{"compound": "monoclinic zirconium dioxide", "space_group": "P2_1/c", "system": "Al-for-Zr substitution paired with an Al-for-Zr substitution, charge -1, spin 1/2, about C1 symmetry, nucleus: Zr with 7 O at 2.03 to 2.33 Å, 2.22 Å from the atom with the most spin", "method": "PBEsol on HSE06 geometries", "remark": "this charge is never the stable one; the isotropic part is numerically unsure by about 3 MHz; the isotropic part lacks core polarization", "⁹¹Zr isotropic hyperfine coupling constant [MHz]": -2.23}
{"compound": "hafnia (HfO2)", "space_group": "Pca2_1", "system": "Zr-for-Hf substitution paired with a Sc-for-Hf substitution, charge 0, spin 1/2, about C1 symmetry, nucleus: Zr with 7 O at 2.02 to 2.29 Å, part of the defect, 3.73 Å from the atom with the most spin", "method": "DD-PBE0 on HSE06 geometries", "remark": "the isotropic part is numerically unsure by about 3 MHz; the electron may be partly the host's own; the isotropic part lacks core polarization", "⁹¹Zr isotropic hyperfine coupling constant [MHz]": 0.74}
{"compound": "ordered Hf0.5Zr0.5O2", "space_group": "Pc", "system": "Mn-for-Hf substitution, polar orthorhombic phase, Hf and Zr in alternate (001) planes, charge -2, spin 5/2, about C1 symmetry, nucleus: Zr with 7 O at 2.06 to 2.26 Å, 3.43 Å from the atom with the most spin", "method": "r²SCAN on HSE06 geometries", "remark": "hardly checked against measurements for such a metal; the isotropic part is numerically unsure by about 3 MHz; the isotropic part lacks core polarization; in a test radical the isotropic part was over 25% off the all-electron value", "⁹¹Zr isotropic hyperfine coupling constant [MHz]": -0.22}
{"compound": "zinc-blende GaP", "space_group": "F-43m", "system": "Zr on Ga's site, charge -1, spin 1, about Td symmetry, nucleus: Zr with 4 P at 2.51 to 2.52 Å, part of the defect and with the most spin", "method": "PBEsol on HSE06 geometries", "remark": "hardly checked against measurements for such a metal; a mean over unlike nuclei or directions; much of the isotropic part may be the PAW potential's error; the isotropic part is numerically unsure by about 3 MHz; the orbital term is left out, and may be large; the isotropic part lacks core polarization", "⁹¹Zr isotropic hyperfine coupling constant [MHz]": 30.9}
{"compound": "zircon-type ZrSiO4", "system": "O vacancy defect paired with a F-for-O substitution, charge 0, spin 1/2, about Cs symmetry, nucleus: Zr with 7 O at 2.10 to 2.29 Å, 3.01 Å from the atom with the most spin", "method": "PBEsol on HSE06 geometries", "remark": "hardly checked against measurements for such a metal; this charge is never the stable one; much of the isotropic part may be the PAW potential's error; the isotropic part is numerically unsure by about 3 MHz; the orbital term is left out, and may be large; the isotropic part lacks core polarization", "⁹¹Zr isotropic hyperfine coupling constant [MHz]": -17.9}
{"compound": "α-quartz SiO2", "space_group": "P3221", "system": "S on O's site next to Zr on Si's site, charge +3, spin 1/2, about C1 symmetry, nucleus: Zr with 6 O at 1.88 to 2.63 Å, part of the defect, 3.82 Å from the atom with the most spin", "method": "PBEsol on HSE06 geometries", "remark": "the isotropic part is numerically unsure by about 3 MHz; the isotropic part lacks core polarization", "⁹¹Zr isotropic hyperfine coupling constant [MHz]": 0.76}
{"compound": "cubic yttria", "space_group": "Ia-3", "system": "Y vacancy defect paired with a Zr-for-Y substitution, charge -1, spin 1/2, on the Y site with 6 O at a mean 2.28 Å and the Y site with 6 O at a mean 2.28 Å, about C1 symmetry, nucleus: Zr with 6 O at 1.98 to 2.28 Å, part of the defect, 5.71 Å from the atom with the most spin", "method": "HSE06", "remark": "this charge is never the stable one; the isotropic part is numerically unsure by about 3 MHz; the isotropic part lacks core polarization", "⁹¹Zr isotropic hyperfine coupling constant [MHz]": 0.02}
{"compound": "wurtzite AlN", "space_group": "P63mc", "system": "Ge on Al's site next to Zr on Al's site, charge +1, spin 1/2, about Cs symmetry, nucleus: Zr with 5 N at 2.04 to 2.71 Å, part of the defect and with the most spin", "method": "HSE06", "remark": "hardly checked against measurements for such a metal; this charge is never the stable one; much of the isotropic part may be the PAW potential's error; the isotropic part is numerically unsure by about 3 MHz; the orbital term is left out, and may be large; the isotropic part lacks core polarization", "⁹¹Zr isotropic hyperfine coupling constant [MHz]": 76.2}